NbN (niobium(III) nitride) [#187], Cl at a vacancy trap on the Nb sublattice, Cl coordinated by 6 N and 8 Nb by RPBE on rescaled r2SCAN geometries (remark: not checked against measurements; the small cell strains the interstitial, raising its energy) -> E_b of interstitial Cl to the vacancy (no ZPE, E_b > 0 for attraction) 4.54 eV, Cl–vacancy binding energy (relative to interstitial Cl, positive for attraction, with r2SCAN ZPE correction) 4.57 eV
Au (gold) [#225], bound vacancy–chlorine pair, Cl at a site neighboring 12 Au by PBEsol on rescaled r2SCAN geometries (remark: not checked against measurements; the small cell strains the interstitial, raising its energy) -> E_b of interstitial Cl to the vacancy (no ZPE, E_b > 0 for attraction) 2.85 eV, Cl–vacancy binding energy (relative to interstitial Cl, positive for attraction, with r2SCAN ZPE correction) 2.88 eV
TiC (titanium(IV) carbide) [#225], Cl at a vacancy trap on the Ti sublattice, Cl coordinated by 5 Ti and 6 C, host C displaced from the lattice sites by PBEsol on rescaled r2SCAN geometries (remark: not checked against measurements; the lowest interstitial has a host atom off its site, which may take a high barrier to reach; the lone vacancy reconstructs, with host C displaced off the lattice sites) -> E_b of interstitial Cl to the vacancy (no ZPE, E_b > 0 for attraction) 3.86 eV, Cl–vacancy binding energy (relative to interstitial Cl, positive for attraction, with r2SCAN ZPE correction) 3.86 eV
Mo3Si (trimolybdenum silicide) [#223], Cl at a vacancy trap on the Mo sublattice, Cl coordinated by 6 Mo and 3 Si by r2SCAN+rVV10 on rescaled r2SCAN geometries (remark: not checked against measurements) -> E_b of interstitial Cl to the vacancy (no ZPE, E_b > 0 for attraction) 5.97 eV, Cl–vacancy binding energy (relative to interstitial Cl, positive for attraction, with r2SCAN ZPE correction) 5.99 eV